Simulation summary

formula	space group	method	remark	result
PbCo(TeO3)2	P21/c	r2SCAN+U	-	largest atomic moment 2.59 μB; magnetisation 0.00 T; lead of parallel spins over the best other order -12 meV per magnetic atom
orthorhombic FeYH₃	Cmcm, No. 63	GGA-PBEsol	the magnetic order is undecided	largest atomic moment 0.68 μB; magnetisation 0.00 T; size of the spin polarisation at Fermi level 0.0 %; lead of parallel spins over the best other order -1 meV per magnetic atom
triclinic Zr₈Mo₄O₄₉P₈	P1, No. 1	r2SCAN+U	-	density 3.14 g/cm³; energy above competing phases 17 meV/atom
triclinic Pt₂PdI₆	P1̄, No. 2	r2SCAN+rVV10	-	energy of formation -0.18 eV per atom
tetragonal V₄Cs₂O₉	I4̄2d, No. 122	r2SCAN+U	-	largest atomic moment 0.68 μB; magnetisation 0.00 T; lead of parallel spins over the best other order -3.2 meV per magnetic atom
trigonal In₃Cs₂Br₉	P3̄m1, No. 164	r2SCAN meta-GGA	-	density 4.54 g/cm³; energy above competing phases 36 meV/atom; cohesive energy 2.76 eV/atom
monoclinic Co₂Y₂H₇	C2/m, No. 12	r2SCAN meta-GGA	-	volume 8.7 Å³ per atom
antifluorite Rb2O	Fm-3m	an optimally tuned hybrid with spin-orbit coupling	-	calculated band gap 3.57 eV